Calculated properties

hexagonal Sn2Ca (P6_3mc, no. 186)
functional: phonons alone in PBEsol, at 300 K
electron mean free path λ (300 K): 24.1 nm

B2 NiSi
functional: phonons alone in PBEsol, at 300 K
electron mean free path λ (300 K): 5.7 nm

cubic Pt2K (Fd-3m, no. 227)
functional: phonons alone in PBEsol, at 300 K
electron mean free path λ (300 K): 12.6 nm

tetragonal Al2CuNiSi2 (P-4m2, no. 115)
functional: phonons alone in PBEsol, at 300 K
electron mean free path λ (300 K): 27.7 nm

Au3Cd (I4/mmm)
functional: phonons alone in PBEsol, at 300 K
electron mean free path λ (300 K): 18.3 nm

tetragonal ZnHf2 (I4/mmm, no. 139)
functional: phonons alone in r2SCAN, at 300 K
electron mean free path λ (300 K): 4.6 nm

Cu3Au-type Ir3Zr
functional: phonons alone in PBEsol, at 300 K
electron mean free path λ (300 K): 10.3 nm

SrCoRuAs2 (I-4m2)
functional: phonons alone in PBEsol, at 300 K
electron mean free path λ (300 K): 5.2 nm